Zr8TeSe2S in #8, superlattice with a 1 + 1 repeat / DFT-PBEsol / average DOS within approximately ±0.4 eV of the Fermi level: 0.581 states/eV per atom